First-principles data

- LaPdGa3 (space group Cmcm, #63): r2SCAN C44 38.6 GPa, C55 65.5 GPa, C66 45.3 GPa
- Ni2Rh2Zn3 (space group C2/m, #12): r2SCAN C46 12.4 GPa
- Fe4Co3 (space group R-3m, #166): r2SCAN C11 362 GPa, C12 128 GPa, C13 96.8 GPa, C33 400 GPa, C44 90.6 GPa, C14 31.7 GPa
- TiNbGe2As2 (space group P4mm, #99): r2SCAN C11 252 GPa, C12 86.3 GPa, C13 60.2 GPa, C33 299 GPa, C44 62.2 GPa, C66 128 GPa
- MgTa2N4 (space group Cmcm, #63): r2SCAN C44 130 GPa, C55 62.8 GPa, C66 30.7 GPa
- Ti4GeSi3 (space group P21/m, #11): r2SCAN C11 310 GPa, C12 79.2 GPa, C13 80.7 GPa, C22 276 GPa, C23 113 GPa, C33 226 GPa
- C12H16N6O10 (space group P-1, #2): r2SCAN+rVV10 C44 10.9 GPa, C55 10.1 GPa, C66 51.2 GPa, C14 -0.4 GPa, C15 -3.2 GPa, C16 -45.0 GPa
- La2SnGe (space group P21/m, #11): r2SCAN C44 60.1 GPa, C55 37.9 GPa, C66 29.1 GPa, C15 -7.5 GPa, C25 12.1 GPa, C35 2.9 GPa
- KOH (space group P21/c, #14): r2SCAN C11 36.5 GPa, C12 23.3 GPa, C13 18.8 GPa, C22 53.3 GPa, C23 23.2 GPa, C33 52.3 GPa
- Sb2(SO4)3 (space group R-3, #148): r2SCAN (remark: elastically unstable) C15 -3.5 GPa
- alpha-LiPrW2O8: r2SCAN C24 10.7 GPa, C25 -5.7 GPa, C26 1.3 GPa, C34 -0.1 GPa, C35 -6.5 GPa, C36 17.4 GPa
- maricite-type AgMgVO4: r2SCAN C11 176 GPa, C12 62.6 GPa, C13 85.2 GPa, C22 155 GPa, C23 76.3 GPa, C33 193 GPa
- WRuB (space group C2/m, #12): r2SCAN C46 -25.1 GPa
- Rh2TaIn (space group I4/mmm): r2SCAN C11 272 GPa, C12 196 GPa, C13 185 GPa, C33 331 GPa, C44 89.9 GPa, C66 147 GPa
- FeAs2O6 (space group C2/m, #12): r2SCAN+U C44 44.0 GPa, C55 54.9 GPa, C66 93.2 GPa, C15 3.5 GPa, C25 -4.0 GPa, C35 -4.0 GPa
- ScNbC2 (space group R-3m, #166): r2SCAN C11 476 GPa, C12 115 GPa, C13 120 GPa, C33 447 GPa, C44 176 GPa, C14 14.4 GPa
- LaMg3In2 (space group C2/m, #12): r2SCAN C11 91.7 GPa, C12 31.7 GPa, C13 18.0 GPa, C22 97.0 GPa, C23 23.6 GPa, C33 89.5 GPa
- BaAgAuTe2 (space group Cmme, #67): r2SCAN+rVV10 (remark: elastically unstable) C11 60.7 GPa, C12 28.1 GPa, C13 28.1 GPa, C22 87.1 GPa, C23 43.6 GPa, C33 52.9 GPa
- Cu8Al2Si (space group C2/m, #12): r2SCAN C11 256 GPa, C12 131 GPa, C13 74.9 GPa, C22 196 GPa, C23 126 GPa, C33 265 GPa
- NaLi2BP2O8 (space group P-1, #2): r2SCAN C11 124 GPa, C12 45.6 GPa, C13 46.7 GPa, C22 109 GPa, C23 36.8 GPa, C33 141 GPa
- CaVO3 (space group P-1, #2): r2SCAN+U C44 62.6 GPa, C55 54.9 GPa, C66 70.4 GPa, C14 -0.5 GPa, C15 -1.5 GPa, C16 13.0 GPa
- Sc3TiNb3N8 (space group R-3m, #166): r2SCAN C11 495 GPa, C12 123 GPa, C13 134 GPa, C33 439 GPa, C44 174 GPa, C14 -23.8 GPa
- ZrTi6Sn6 (space group P6/mmm, #191): r2SCAN C11 190 GPa, C12 52.8 GPa, C13 56.0 GPa, C33 179 GPa, C44 63.7 GPa
- Ca3YSe4 (space group Cmmm, #65): r2SCAN+rVV10 C11 111 GPa, C12 18.8 GPa, C13 53.8 GPa, C22 147 GPa, C23 18.4 GPa, C33 112 GPa
- TiCo2B4 (space group Immm, #71): r2SCAN C11 539 GPa, C12 170 GPa, C13 144 GPa, C22 454 GPa, C23 170 GPa, C33 640 GPa
- BiCuOSe (space group P4/nmm): r2SCAN C11 155 GPa, C12 64.6 GPa, C13 61.1 GPa, C33 106 GPa, C44 25.8 GPa, C66 44.0 GPa
- FeCoAlB2 (space group Amm2, #38): r2SCAN C11 318 GPa, C12 118 GPa, C13 144 GPa, C22 415 GPa, C23 169 GPa, C33 390 GPa
- ScAlGe (space group Cmcm, #63): r2SCAN C11 194 GPa, C12 68.4 GPa, C13 39.7 GPa, C22 147 GPa, C23 46.8 GPa, C33 223 GPa
- Sr2Y3Te6 (space group C2/m, #12): r2SCAN+rVV10 C46 12.4 GPa
- La2GaAl2Ge (space group P-6m2, #187): r2SCAN C11 162 GPa, C12 44.7 GPa, C13 38.5 GPa, C33 104 GPa, C44 60.4 GPa
- Ti6V2Mo (space group P-1, #2): r2SCAN C45 -1.1 GPa, C46 5.1 GPa, C56 -3.4 GPa
- C18H21O6P (space group P1, #1): r2SCAN+rVV10 C44 7.2 GPa, C55 2.9 GPa, C66 7.5 GPa, C14 1.6 GPa, C15 -0.4 GPa, C16 -3.2 GPa